GdFeSi (P4/nmm, #129) / DFT-r2SCAN / bulk modulus B0: 84 GPa
LiLa2FeO6 (R-3), (0001) surface, another cut / DFT-r2SCAN (remark: may be polar) / specific surface energy: 1.21 J m⁻²